Crystal  Case  Theory  Remark  Result
the reaction ScCp2Cl* → ScCp2* + Cl* on Al/Sc-terminated Al3Sc(111) precovered with 6.9 Cl per nm²  2.03 nm² cell  harmonic transition-state theory on RPBE//rev-vdW-DF2  an adsorbed state may be short-lived; the barrier may be too high, as the path starts above the reactants' lowest state; may be too fast, as any rise to the separated fragments isn't counted  log10 of the forward rate constant in s⁻¹ (200 °C) -9.2; log10 of the forward rate constant in s⁻¹ (300 °C) -5.6; log10 of the forward rate constant in s⁻¹ (400 °C) -3.1
amorphous mixed oxide of indium, gallium and zinc in the atomic proportions 2:1:3  O atom (bonded to 4 In at 2.14 to 2.30 Å), quenched, defect-free, sample ID 4  LAK on r2SCAN geometries  such values missed their lab check; a learned potential made the glass  quadrupole coupling C_Q of ¹⁷O 2.17 MHz
freestanding ZrO$_2$ membrane with (001) faces and 6 cation layers, derived from the monoclinic P21/c polymorph  p(2×1), clean surfaces, 1 Ti on Zr sites per 54 Å², dopants in the top cation layer  r2SCAN+rVV10  not checked against measurements  mean change on doping in the bond vectors of cation layer 1 (counted from the face near the dopants) 0.12 Å; mean change on doping in the bond vectors of cation layer 2 (counted from the face near the dopants) 0.05 Å; mean change on doping in the bond vectors of cation layer 3 (counted from the face near the dopants) 0.02 Å; mean change on doping in the bond vectors of cation layer 4 (counted from the face near the dopants) 0.01 Å; mean change on doping in the bond vectors of cation layer 5 (counted from the face near the dopants) 0.00 Å; mean change on doping in the bond vectors of cation layer 6 (counted from the face near the dopants) 0.00 Å
amorphous In-Ga-Zn oxide (In:Ga:Zn = 1:3:2)  Zn atom (bonded to 4 O; 3.18 Å from the defect) at an O vacancy with one H 2.1 Å away (charge -1; as H on metal; the missing O was bonded to 1 In, 1 Ga and 1 Zn; the metals nearest to the vacant site are Zn at 1.5 Å, Ga at 1.6 Å, In at 2.4 Å, Ga at 3.1 Å and Zn at 3.3 Å)  r2SCAN meta-GGA  not checked against measurements; a learned potential made the glass; the structure isn't a minimum in HSE06; metals trap two of the electrons, and in HSE06 such forms are almost never as stable as charge +1; without the cell's charged background, about 0.2 eV higher per unit of positive charge; with the core hole its sign may differ  initial-state Zn 1s binding-energy shift (relative to its element's mean in the defect-free film) 0.09 eV; initial-state Zn 1s binding-energy shift (relative to the same atom without the defect) 0.10 eV
(101) surface of α-cristobalite SiO$_2$ with 4.9 Q³ silanols/nm²  band of the O-H stretch of hydrogen-bonded OH bonded to Ta (one mode per cell) at the reacting site before the step Ta-O-H* + HfCl4 → Ta-O-HfCl3* + HCl (earlier: TaCl5 binds at O-H and loses Cl as HCl, then H2O replaces the grafted group's Cl with OH, releasing HCl (four times)), A$_{cell}$ = 1.6 nm²  r2SCAN+rVV10  not checked against measurements  infrared intensity (per cell, field normal to the surface) 190 km/mol
subsurface F_i beneath Si/Ti-terminated Ti$_5$Si$_3$(0001)  F coverage 4.2 atoms/nm² (2 per cell), most weakly bound atom at its most stable site 2.15–4.3 Å below the surface, the rest staying adsorbed  RPBE on rescaled rev-vdW-DF2 geometries  the same calculation in rev-vdW-DF2 missed its lab check on pure metals  energy relative to F on the surface 0.52 eV
gas-phase formation of Hf(SiCl$_3$)F$_3$ and SiCl$_3$F from HfF$_4$ and Si$_2$Cl$_6$ by silylation  -  ωB97M-V on a saddle from the learned potential OrbMol-v2  not checked against measurements; DFT didn't confirm this saddle  transition-state electronic energy relative to the separated reactants (singlet path) 118.6 kJ/mol
Ge dangling-bond defect (three Si nearest neighbors) near the interface of SiO$_2$ with (001)-oriented relaxed Si$_{0.75}$Ge$_{0.25}$  0.5 Å into the Si0.75Ge0.25 from interface 2, total charge 0, reaction: Ge• + HF → Ge-F + H  LC-ωPBE  one path at one site in one model; not checked against measurements  energy of the initial state relative to the neutral dangling bond alone and HF in the gas -0.12 eV; energy of the transition state relative to the neutral dangling bond alone and HF in the gas 2.11 eV; energy of the final state relative to the neutral dangling bond alone and HF in the gas 1.34 eV; reaction energy from separated reactants to separated products 1.28 eV